Within r2SCAN+D3(BJ)-ATM, the neutral barium vacancy (site 2 of 2) in barium peroxide in Cmce, #64 (24-site supercell) is found to have a net spin moment of the cell of 2 μB and a largest spin moment on one atom of 0.212 μB.
Rhodium replacing germanium in half-Heusler TiPtGe in F-43m, #216 (1 of 8 replaced) was studied in r2SCAN+D3(BJ) (remark: doubtful), where its net spin moment of the cell equals 0.982 μB and its largest spin moment on one atom equals 0.574 μB.
Within mBEEF, a neutral Al vacancy in GaAl6BN8 in F-43m (32-atom cell) is found to have a net spin moment of the cell of 3.001 μB and a largest spin moment on one atom of 0.554 μB.
Within HLE17, the neutral bromine vacancy (site 2 of 2) in K2SrSnBr6 in R3, #146 (30-site supercell) (remark: doubtful: the moment doesn't fit the electron count, so bands are partly filled on this k-mesh) is found to have a net spin moment of the cell of 1.123 μB and a largest spin moment on one atom of 0.371 μB.
Within DFT (r2SCAN), barium replacing cesium in Cs2AgF5 in P4/mmm, #123 (Ba doping level: 25%) (remark: doubtful: the cells may be in different spin or electronic states, so their differences needn't come from the stated change) is found to have a net spin moment of the cell of 3 μB and a largest spin moment on one atom of 0.793 μB.
Within r2SCAN+rVV10, a neutral Cl-on-In antisite in MgInCl3 in Pm-3m (40-atom cell) (remark: doubtful: the cell's symmetry or starting geometry may have kept it from a lower structure) is found to have a net spin moment of the cell of 1.971 μB and a largest spin moment on one atom of 0.728 μB.
N substituting for O in LaZrSbO6 in P312 (5.56% N) was studied in BLYP, where its net spin moment of the cell equals 1 μB and its largest spin moment on one atom equals 0.743 μB.
A neutral beryllium-on-silver antisite defect in BeAgVO4 in I-4, #82 (35-site supercell) was studied in r2SCAN+D3(BJ)-ATM, where its net spin moment of the cell equals 1 μB and its largest spin moment on one atom equals 0.213 μB.
Within DFT-PBEsol, a neutral F vacancy (site 2 of 5) in BaAgF5 in P-1 (28-atom cell) is found to have a net spin moment of the cell of 1 μB and a largest spin moment on one atom of 0.459 μB.
Within TASK, silver replacing rhodium in TiVRhGa in F-43m, #216 (1 of 8 replaced) is found to have a net spin moment of the cell of 26 μB and a largest spin moment on one atom of 2.535 μB.
Within r2SCAN+D3(BJ), gold replacing molybdenum in zirconium molybdate in P-3m1, #164 (Au doping level: 16.7%) is found to have a net spin moment of the cell of 1 μB and a largest spin moment on one atom of 0.311 μB.
Ir substituting for Fe in Fe in Fm-3m (1 in 27) was studied in HSE12s (remark: doubtful: the cells may be in different spin or electronic states, so their differences needn't come from the stated change), where its net spin moment of the cell equals 85.59 μB.
Within DFT-PBEsol, Ge substituting for In (next to 1 As and 3 P) in In2Ga4PAs5 in P3m1 (1 in 8) (remark: doubtful) is found to have a net spin moment of the cell of 0.333 μB and a largest spin moment on one atom of 0.041 μB.
A neutral vanadium-on-tantalum antisite defect in VTaO4 in P2/c, #13 (24-site supercell) was studied in DFT (r2SCAN), where its net spin moment of the cell equals 8 μB and its largest spin moment on one atom equals 1.572 μB.
Tellurium replacing bromine (site 1 of 2) in Na2CaGeBr6 in R3, #146 (1 of 18 replaced) was studied in rev-vdW-DF2, where its net spin moment of the cell equals 1 μB and its largest spin moment on one atom equals 0.422 μB.
Within DFT (r2SCAN), a neutral strontium-on-iodine antisite defect in KSrBrI2 in Cmcm, #63 (30-site supercell) is found to have a net spin moment of the cell of 1 μB and a largest spin moment on one atom of 0.163 μB.
Within DFT (LDA), vanadium replacing tin in a sheet of Hf2SnSe6 (1 of 4 replaced) is found to have a net spin moment of the cell of 1.026 μB and a largest spin moment on one atom of 1.118 μB.
Ta substituting for Y in cubic Laves phase YCo2 in Fd-3m (1 in 8) was studied in DFT-PBEsol (remark: doubtful: two programs disagree under PBEsol), where its net spin moment of the cell equals 7.045 μB.
Within DFT-PBEsol, Mg8O2AsS5 in Cc, #9 (middle pair) is found to have a net spin moment of the cell of 2 μB, a largest spin moment on one atom of 0.435 μB and an interaction energy of the pair (negative for attraction) of -0.133 eV.
Rb substituting for Ba (5-fold site) in Ba3WO6 in C2/m (1 in 12) was studied in DFT-PBEsol (remark: doubtful: the moment doesn't fit the electron count, so bands are partly filled on this k-mesh), where its net spin moment of the cell equals 0.555 μB and its largest spin moment on one atom equals 0.061 μB.
Within DFT-PBEsol, a neutral Rh vacancy in AgRhF4 in P21/c (24-atom cell) (remark: doubtful: the moment doesn't fit the electron count, so bands are partly filled on this k-mesh) is found to have a net spin moment of the cell of 0.890 μB and a largest spin moment on one atom of 0.349 μB.
Within LDA+U, potassium replacing vanadium (9-fold site) in beta-vanadium pentoxide (1 of 8 replaced) is found to have a net spin moment of the cell of 1.961 μB and a largest spin moment on one atom of 0.888 μB.
Within EV93, selenium replacing silver in orthorhombic AgCNS (1 of 8 replaced) is found to have a net spin moment of the cell of 1 μB and a largest spin moment on one atom of 0.301 μB.
The neutral cadmium vacancy (4-fold site) in Cd2OS in Pnma, #62 (32-site supercell) was studied in r2SCAN+D4 (remark: doubtful), where its net spin moment of the cell equals 0.409 μB and its largest spin moment on one atom equals 0.064 μB.